According to rSCAN, Cs$_4$AgI$_3$ (Cmmm) has an atomic volume of 58.8 Å3/atom.
According to r2SCAN meta-GGA, Ba2PdAgC (P4/mmm) has a DOS within ~0.2 eV of E$_F$ of 0.481 states/eV per atom, an orientationally averaged unscreened plasma frequency of 3.666 eV, an ab-plane unscreened plasma frequency of 2.692 eV, a Drude ħω_p (c-axis component) of 5.082 eV, a ρ$_{0λ}$ averaged over transport directions of 20.56 10⁻¹⁶ Ω m² and a basal-plane ρλ of 32.48 10⁻¹⁶ Ω m².
At the PET-OMat-S+D3(BJ) (machine-learned potential) level, BaSe3 (C2/m) shows a bulk modulus of 40 GPa.
According to DFT (PBEsol), In$_2$AlGaP$_3$As (Cm) (-0.5% isotropic strain within the (010) plane) (remark: doubtful) has a direction-averaged optical dielectric constant of 10.85 and an isotropically averaged refractive index n(λ → ∞) of 3.295.
At the Tersoff (force field) level, Ge3Si (Pmma) (+3% biaxial strain in the (010) plane) shows an atomic volume of 22.9 Å3/atom.
According to PET-MAD-S 1.6 (machine-learned potential), Ga$_2$AlN$_3$ (P$\bar{3}$m1) has a κ$_l$,avg (300 K) of 11.49 W m-1 K-1, a lattice thermal conductivity perpendicular to the c axis at 300 K of 11.15 W m-1 K-1, a lattice contribution to the c-axis thermal conductivity at 300 K of 12.16 W m-1 K-1 and an isotropic average of the lattice thermal conductivity tensor at 300 K in the absence of isotopic disorder of 11.56 W m-1 K-1.
At the r2SCAN meta-GGA level, CaLaN$_4$ (C2) shows a mean Ca-site bond distance (CN = 10) of 2.631 angstrom.
At the DFT (PBEsol) level, Co$_3$InAl$_2$ (P4/mmm) shows a DOS within ~0.2 eV of E$_F$ of 0.493 states/eV per atom, a polycrystalline shear modulus in the Voigt-Reuss-Hill approximation of 100.5 GPa, a Hill Young's modulus E$_H$ of 253.7 GPa, a stiffness matrix element C11 of 297.9 GPa, a stiffness matrix element C12 of 104.0 GPa and a stiffness matrix element C13 of 134.7 GPa.
According to r2SCAN+SOC, YLa$_2$Ga$_3$ (P4/mmm) has a formation energy of -0.65 eV atom⁻¹.
According to r2SCAN meta-GGA, LaScO$_2$Te (I4mm) has a calculated direct band gap of 1.921 eV.
According to WC, Au$_3$Sn$_6$Bi$_2$Sb (C2/m) has a DOS within ~0.4 eV of E$_F$ of 0.492 states/eV per atom.
According to HISS, CoInO$_4$ (P2$_1$/c) has a largest local magnetic moment (spin contribution) of 0.779 μ_B.
At the DFT (PBEsol) level, SrMg$_5$Sb$_4$ (P$\bar{3}$m1) (remark: doubtful) shows a static k value of 21.8.
At the r2SCAN meta-GGA level, Cu$_2$CoBr$_4$ (I$\bar{4}$2m) (remark: doubtful: two programs disagree under PBEsol) shows an electron band mass of 4.73 m₀.
At the optB88-vdW level, Hf$_3$TeSe (Cmcm) (remark: doubtful: it includes the strain energy of another functional's geometry) shows a formation energy of -0.79 eV atom⁻¹.
According to HSE06 hybrid DFT, Li$_2$ZnSnSeTe$_3$ (Cm) has a calculated direct band gap of 1.374 eV.
According to r2SCAN meta-GGA, Fe2Co3Ge (P-3m1) (-2% uniaxial strain along [0001]) has an average lateral strain of 0.407 %.
According to rVV10, Cu$_2$GeCl$_6$ (R$\bar{3}$) has a stiffness matrix element C44 of 4.99 GPa and a ν (Hill average) of 0.296.
At the DFT-LDA level, MgGa$_2$SnN$_4$ (Pmm2) shows an electron band mass of 0.13 m₀.
According to HSE06 hybrid DFT, CaAuLi (Imm2) has a bulk modulus of 38 GPa.
At the r2SCAN meta-GGA level, ZnMnF$_6$ (R$\bar{3}$) shows a formation energy of -2.66 eV atom⁻¹.
At the DFT (PBEsol) level, Pd2SO (Fmmm) shows a bulk modulus of 135 GPa.
According to HSE06 hybrid DFT, TiHf$_4$ (R$\bar{3}$m) has a DOS within ~0.2 eV of E$_F$ of 0.724 states/eV per atom, a spin polarisation in the vicinity of the Fermi level of -22.09 % and a largest local magnetic moment (spin contribution) of 1.747 μ_B.
At the DFT (PBEsol) level, Sc5CuS8 (F-43m) shows a bulk modulus of 82 GPa.